Relaxed structures from a DFT study of Zn on Hf's site near the interface of amorphous HfO2 on amorphous InGaZn4O7

They can include metastable forms and reference structures, such as a clean host or a free molecule. Learned potentials proposed many of the starting structures, and made any amorphous part.

A periodic cell (Ga22Hf79In22O314Zn89, charge -1, net moment 1 μB), relaxed in HSE06:
526
Lattice="11 11 0 -11 11 0 0 0 26.5684" pbc="T T T"
O -6.614 8.616 0.137
O 4.385 8.617 0.145
O -0.052 7.111 0.545
O -0.048 18.11 0.551
O 2.941 6.489 0.663
O 2.942 17.487 0.657
In 1.464 2.508 0.845
In 1.46 13.504 0.839
O -4.217 8.961 0.891
O 6.775 8.963 0.911
O -1.28 9.495 0.855
O -1.285 20.492 0.885
Zn 0.177 10.773 1.036
Zn -3.657 7.09 1.085
Zn -3.66 18.094 1.103
Zn 0.164 21.779 1.05
O -4.836 5.539 1.316
O -4.836 16.54 1.324
Zn -8.148 8.372 1.427
Zn 2.851 8.373 1.436
Zn -5.09 12.78 1.402
Zn 5.902 12.785 1.408
O 1.293 4.47 1.463
O -9.149 9.959 1.543
In -3.009 10.504 1.547
O -5.845 10.97 1.51
O 5.152 10.975 1.516
O 1.289 15.467 1.462
O 1.848 9.956 1.578
In 7.986 10.503 1.565
O -0.133 1.579 2.025
Zn 4.418 6.038 1.964
O -0.131 12.576 2.017
Zn 4.416 17.031 1.958
Zn -0.829 7.921 2.166
Zn -7.68 11.068 2.169
Zn 3.318 11.071 2.18
Zn -0.827 18.916 2.179
O -3.171 12.417 2.29
O 7.82 12.42 2.296
Zn -5.458 9.15 2.466
Zn 5.536 9.152 2.486
O -8.376 12.872 2.472
O 2.622 12.877 2.473
O -5.583 14.203 2.595
O 5.404 14.215 2.59
O -2.108 4.11 2.691
Zn -4.088 4.365 2.7
O -2.103 15.113 2.691
Zn -4.083 15.363 2.701
Ga -1.697 2.351 2.766
O -2.566 7.232 2.77
Ga -1.692 13.353 2.759
O -2.565 18.232 2.784
O -6.758 7.815 2.868
O 4.239 7.815 2.88
Zn 1.485 5.174 3.203
Zn 1.479 16.168 3.205
O 3.464 5.425 3.617
O -3.952 9.948 3.557
O 7.049 9.949 3.573
O 3.459 16.43 3.617
Zn 0.991 1.851 3.719
O 0.119 6.498 3.662
Zn 0.991 12.849 3.718
In -7.256 14.212 3.725
In 3.74 14.214 3.73
O 0.12 17.496 3.669
O -0.743 9.165 3.911
O -0.735 20.161 3.927
O -7.018 10.588 4.025
O 3.985 10.593 4.032
In -1.954 5.696 4.117
In -1.952 16.694 4.126
O 1.737 3.533 4.436
Zn -2.793 8.65 4.388
Zn 8.213 8.651 4.404
Zn -5.215 11.219 4.387
Zn 5.787 11.223 4.396
O 1.735 14.532 4.444
O -1.036 1.875 4.504
O -1.031 12.88 4.499
O -3.91 4.882 4.623
Ga 3.641 7.064 4.587
O 2.192 8.347 4.602
O -3.906 15.879 4.624
Ga 3.648 18.072 4.573
O 2.195 19.344 4.607
Zn -0.865 10.939 4.71
Zn 10.143 10.935 4.724
Ga 0.402 7.948 4.767
Ga 0.405 18.941 4.781
O -5.983 13.078 5.041
O 5.019 13.082 5.041
O -9.726 11.305 5.103
O 1.268 11.302 5.105
Ga -8.266 10.032 5.179
Ga 2.732 10.032 5.177
Zn -4.637 14.369 5.492
Zn 6.365 14.372 5.495
O -2.722 7.191 5.656
O -5.949 7.393 5.709
O 5.054 7.392 5.712
O -2.716 18.189 5.67
Zn 1.047 4.686 5.911
O -0.958 4.959 5.855
Zn 1.045 15.678 5.926
O -0.957 15.956 5.865
Zn -1.431 3.062 6.095
Zn -4.475 6.147 6.087
O -2.095 10.442 6.113
O 8.911 10.431 6.125
Zn -1.432 14.06 6.095
Zn -4.47 17.149 6.086
O 2.368 6.085 6.293
O 2.356 17.076 6.315
O -4.982 10.856 6.382
O 6.016 10.861 6.39
O 0.073 7.938 6.568
O 0.076 18.931 6.582
Ga 1.19 1.349 6.655
Ga 1.182 12.345 6.659
O -3.228 13.432 6.74
O 7.771 13.431 6.742
Zn -5.647 8.993 6.764
Zn 5.363 8.989 6.771
Zn -6.324 12.31 6.771
Zn 4.674 12.32 6.773
O 0.464 2.991 6.924
O -7.696 9.517 6.891
O 3.306 9.503 6.884
Ga -3.313 11.523 6.946
Ga 7.692 11.519 6.944
O 0.459 13.988 6.943
O -5.636 15.523 6.889
O 5.355 15.515 6.895
In -1.543 6.573 7.312
Zn -0.815 9.578 7.347
In -1.537 17.566 7.328
O -8.143 12.137 7.409
O 2.854 12.126 7.397
Zn -0.812 20.57 7.371
Zn 3.713 5.312 7.49
Zn 1.997 7.662 7.55
Zn 3.705 16.302 7.501
Zn 1.979 18.644 7.574
O 0.128 0.295 7.727
O 0.111 11.305 7.734
O -3.383 5.55 7.985
O -3.367 16.543 7.996
O -4.673 8.353 8.374
O 6.352 8.354 8.374
In -4.42 14.679 8.425
In 6.579 14.676 8.428
Ga -8.333 10.465 8.476
Ga 2.68 10.459 8.467
O -5.75 13.034 8.5
O 5.241 13.035 8.512
Zn 0.652 3.895 8.716
O -0.348 5.558 8.722
O -1.626 8.403 8.721
Zn 0.647 14.881 8.743
O -0.338 16.553 8.743
O 1.466 9.094 8.826
O -3.295 11.275 8.754
O 7.708 11.271 8.751
O -1.603 19.395 8.755
O 1.469 20.09 8.847
O 2.617 4.154 8.892
O 3.507 6.906 8.863
O 2.613 15.149 8.909
O 3.491 17.898 8.881
Zn -7.67 13.365 9.21
Zn 3.328 13.362 9.228
Ga 0.256 0.932 9.458
Zn -6.378 8.365 9.497
Zn 4.652 8.357 9.502
Ga 0.274 11.921 9.469
In -4.272 6.469 9.619
O -6.803 10.265 9.601
O 4.222 10.26 9.574
Zn 5.78 11.53 9.587
Zn -5.259 11.557 9.634
In -4.248 17.472 9.627
O -0.287 2.605 9.83
In -3.315 9.351 9.79
In 7.712 9.35 9.815
O -8.944 11.786 9.834
O 2.078 11.774 9.827
O -0.232 13.589 9.9
O -5.635 15.907 10.017
O 5.348 15.904 10.025
In -0.095 8.933 10.241
In -0.066 19.946 10.293
In 3.318 5.511 10.447
O -0.861 10.868 10.395
O 10.12 10.881 10.386
Zn -2.732 12.376 10.422
Zn 8.272 12.379 10.438
O -3.622 14.14 10.394
O 7.372 14.142 10.399
Ga -0.733 5.917 10.455
In 3.3 16.5 10.463
Ga -0.718 16.914 10.477
O -2.579 6.121 10.87
O -4.949 7.989 10.877
O 6.089 7.998 10.885
O -2.561 17.119 10.89
O 0.512 7.14 11.009
O -6.913 13.1 11.039
O 0.534 18.125 11.048
O -4.074 10.996 11.094
O 6.933 11.002 11.093
O 4.056 13.116 11.068
Zn -5.421 14.37 11.362
Zn 5.575 14.358 11.362
O -2.09 8.856 11.462
In -7.676 11.012 11.539
In 3.388 11.014 11.512
O -2.052 19.871 11.493
Zn -2.565 15.269 11.645
Zn -2.59 4.289 11.663
O -0.582 4.582 11.731
O -0.564 15.557 11.742
Zn -0.213 2.663 11.789
O -9.409 9.839 11.925
O 1.654 9.836 11.886
Zn -0.191 13.623 11.871
O 3.725 6.94 12.036
O 2.314 4.625 12.062
Zn 2.061 7.966 12.088
O 2.3 15.584 12.094
O 3.704 17.922 12.074
Zn 2.058 18.992 12.133
Zn -1.639 10.616 12.215
Zn 9.415 10.638 12.238
O -1.909 12.62 12.274
O 9.1 12.63 12.29
Zn -8.232 13.716 12.417
Zn -2.725 7.382 12.54
O 4.735 9.783 12.537
Zn 2.76 13.656 12.506
Zn -2.727 18.401 12.55
Ga -5.848 7.976 12.602
Ga 5.143 7.991 12.618
O -6.286 9.773 12.557
Zn -4.628 10.796 12.943
Zn 6.373 10.804 12.946
O 1.033 1.887 13.009
Zn 0.469 5.539 13.116
O -5.865 15.045 13.145
O 5.158 15.034 13.148
Zn 0.553 16.511 13.077
O 1 12.819 13.194
O -4.477 7.03 13.442
O 6.52 7.039 13.438
O -7.286 11.982 13.458
O 3.74 11.971 13.471
O -2.829 4.123 13.579
Zn 3.463 5.195 13.604
Zn 1.054 10.804 13.559
O -2.82 15.11 13.564
Zn 3.527 16.159 13.568
O 1.372 7.203 13.69
Zn -9.973 10.938 13.71
O 1.369 18.197 13.745
O -0.786 10.002 13.82
O -4.465 12.638 13.751
O 6.562 12.63 13.776
Ga -2.735 13.279 13.843
O -1.455 6.662 13.857
Ga 8.285 13.302 13.858
O -1.456 17.689 13.872
O -0.799 21.023 13.88
Zn -4.524 16.086 14.004
Zn -4.516 5.073 14.063
Zn -0.282 8.15 14.327
O -3.801 9.606 14.267
O 7.179 9.603 14.274
Zn -0.282 19.166 14.328
O 2.974 3.263 14.422
O 3.006 14.231 14.472
Zn -6.916 10.327 14.628
O -0.071 4.326 14.69
O -6.475 8.296 14.699
O 4.493 8.305 14.677
Zn 4.01 10.322 14.672
Hf -6.182 13.273 14.666
Hf 4.853 13.27 14.696
O -0.032 15.363 14.675
O -8.829 9.817 14.896
Hf 1.159 2.771 15.024
O 2.066 9.909 14.974
O -1.714 12.5 15.142
Hf 1.172 13.859 15.125
O 9.288 12.543 15.188
O 3.167 16.879 15.335
Hf -1.694 5.353 15.434
O 3.109 5.875 15.411
Hf 2.471 7.834 15.44
Hf -2.204 10.331 15.377
Hf 8.731 10.349 15.383
Hf -1.731 16.313 15.367
Hf 2.559 18.808 15.37
Hf -4.462 7.894 15.511
Hf 6.49 7.868 15.521
O -10.042 11.947 15.649
O -3.726 16.92 15.621
O -3.711 5.947 15.661
O -6.188 11.734 16.012
O 4.787 11.745 16.036
O -5.847 14.825 15.979
O 5.231 14.849 15.971
O 0.549 7.642 16.082
O -2.511 8.358 16.089
O 0.638 18.956 16.137
O -2.535 19.368 16.112
O -2.767 14.78 16.226
O -2.748 3.814 16.259
O 0.765 12.464 16.418
O -0.647 9.944 16.517
O -3.406 11.424 16.595
O 7.547 11.474 16.575
O -0.746 21.018 16.61
O 1.876 3.396 16.84
Zn 1.228 10.488 16.808
Hf -9.699 10.334 16.887
O 1.923 14.654 16.87
O -5.694 6.531 17.006
O 5.365 6.538 17.002
O -5.128 9.098 17.005
O 5.868 9.107 16.997
Hf 3.44 4.723 17.057
Hf 3.526 15.848 17.054
O -1.19 17.062 17.145
O 2.911 8.608 17.206
O -8.11 8.802 17.165
Hf -2.222 13.061 17.194
Hf 8.764 13.093 17.217
O -1.257 6.054 17.26
Hf -4.364 4.71 17.403
Hf -4.384 15.688 17.372
Hf -0.85 8.109 17.469
Hf -0.899 19.065 17.462
Hf -5.125 11.078 17.689
Hf 5.848 11.072 17.681
O -0.739 3.519 18.083
O -9.049 11.737 18.099
O 2.116 11.691 18.123
O -0.743 14.554 18.052
Hf 4.475 7.908 18.183
Hf -6.54 7.956 18.171
O -0.855 1.036 18.305
O -3.749 13.797 18.286
O 7.255 13.848 18.317
O 3.024 6.171 18.39
O -0.943 12.051 18.388
Hf 0.883 13.367 18.393
O 2.99 17.279 18.363
Hf 0.921 2.347 18.541
O -6.112 15.214 18.458
O 4.892 15.234 18.472
O 0.338 20.405 18.633
O -3.329 16.777 18.735
O -3.379 5.804 18.825
O 0.089 9.425 18.787
O -2.37 8.64 18.863
O -6.295 9.895 18.947
O -2.239 19.663 18.932
O 4.745 9.867 18.969
O 7.468 11.26 19.034
O -3.569 11.219 19.073
Hf -1.463 5.116 19.221
O -5.917 12.483 19.218
O 5.092 12.483 19.215
Hf -1.463 16.114 19.201
O 2.29 3.769 19.316
O 2.258 14.767 19.343
O 0.296 17.866 19.349
O 0.367 6.886 19.369
Hf -1.659 10.555 19.597
Hf 9.346 10.615 19.573
O -5.413 7.432 19.824
O 5.656 7.413 19.857
Hf 1.869 5.681 20.105
Hf -6.819 14.223 20.076
Hf 4.149 14.225 20.07
Hf 1.825 16.657 20.113
Hf -3.371 7.655 20.259
Hf 7.657 7.71 20.326
Hf -3.803 12.95 20.306
Hf 7.178 12.973 20.313
O -2.357 14.598 20.349
O -2.378 3.624 20.385
Hf 1.041 8.769 20.376
Hf 1.041 19.754 20.374
O 0.593 1.984 20.529
O 2.367 10.346 20.472
O 0.603 12.967 20.456
O -8.627 10.302 20.565
Hf -6.667 10.963 20.555
Hf 4.346 10.955 20.553
O -0.079 4.675 20.748
O 2.762 7.578 20.656
O -0.084 15.682 20.743
O 2.705 18.572 20.689
O -1.998 6.417 20.922
O -2.053 12.084 20.895
O 8.956 12.115 20.851
O -2.044 17.388 20.939
O -0.122 10.344 21.116
O -5.104 14.397 21.101
O 5.871 14.397 21.107
O -0.148 21.326 21.055
O 3.605 5.011 21.21
O -7.685 12.655 21.175
O 3.331 12.653 21.178
O 3.593 16.033 21.188
O -2.649 9.473 21.294
O 8.336 9.511 21.299
O 6.142 11.512 21.442
O -4.877 11.508 21.452
Hf -0.989 13.7 21.535
Hf -1.019 2.728 21.578
Hf -6.333 7.358 21.663
Hf 4.683 7.365 21.67
Hf -9.438 11.707 21.828
Hf 1.56 11.719 21.792
O -6.316 9.426 21.887
O 4.694 9.435 21.893
O -0.046 7.981 22.08
O -0.068 18.969 22.07
O -4.319 7.968 22.15
O 6.698 7.989 22.185
O 1.405 5.932 22.324
O 1.391 16.92 22.323
Hf -0.773 5.887 22.456
Hf -0.788 16.866 22.462
O -5.268 5.87 22.659
O 5.76 5.88 22.666
Hf -4.442 10.018 22.713
Hf 6.565 10.041 22.735
O -3.165 13.519 22.685
O 7.849 13.52 22.675
Hf -1.162 9.842 22.837
O -0.149 12.178 22.934
Hf -1.131 20.851 22.853
O -0.168 1.15 22.951
O 1.742 3.268 22.983
O -9.401 9.72 22.999
O 1.712 9.708 22.97
O 1.761 14.287 22.977
Hf -4.47 15.05 22.962
Hf 6.536 15.053 22.954
Hf 2.965 4.691 23.148
Hf 2.985 15.706 23.143
O -0.704 3.932 23.204
O -0.701 14.912 23.177
O -2.732 5.478 23.415
O 3.568 7.245 23.372
Hf 1.544 7.716 23.449
O -2.716 16.477 23.448
O 3.554 18.243 23.364
Hf 1.529 18.704 23.442
O -2.75 10.858 23.57
O 8.269 10.872 23.57
O -6.38 14.474 23.633
O 4.627 14.478 23.636
O -2.182 8.246 23.788
O -8.647 11.988 23.772
O 2.349 12.009 23.76
O -2.173 19.26 23.797
Hf -3.905 7.058 24.081
Hf -3.899 18.063 24.098
O -5.293 11.578 24.243
O 5.721 11.579 24.234
Hf 0.535 2.472 24.483
O -0.03 6.712 24.48
O -4.97 8.873 24.499
O 6.037 8.879 24.517
Hf 0.546 13.475 24.464
O -0.031 17.718 24.482
Hf -3.248 12.505 24.636
O -0.198 9.635 24.692
Hf 7.752 12.503 24.652
O -0.23 20.665 24.746
Hf -6.953 12.876 24.849
Hf 4.044 12.881 24.842
Zn -1.87 4.137 24.886
O 2.474 5.66 24.884
Hf 1.841 10.434 24.948
Zn -1.867 15.121 24.875
O 2.472 16.66 24.881
Hf -9.177 10.432 24.98
O -3.833 14.568 24.967
O 7.175 14.574 24.959
O -1.467 2.095 25.109
O -1.462 13.087 25.097
O -5.412 6.12 25.264
O 5.592 6.122 25.273
O 2.157 8.419 25.269
O 2.153 19.417 25.258
Hf -7.1 7.165 25.47
Hf 3.902 7.164 25.476
O 2.385 2.889 25.597
Hf -1.149 8.079 25.625
O 2.393 13.89 25.601
Hf -1.151 19.084 25.64
O -0.02 4.101 25.741
O 3.653 11.016 25.739
O -0.018 15.102 25.727
O -7.354 11.016 25.753
O -2.803 6.97 25.897
O -2.809 17.988 25.914
O 0.82 11.86 26.036
O 0.812 0.871 26.052
Hf -5.453 10.182 26.05
Hf 5.547 10.18 26.063
Zn 5.896 15.396 26.249
O -3.738 11.396 26.315
O 7.268 11.389 26.32
Zn -5.104 15.396 26.256
Hf 1.086 5.636 26.395
O -5.911 13.601 26.374
O 5.103 13.594 26.365
Hf 1.085 16.633 26.394
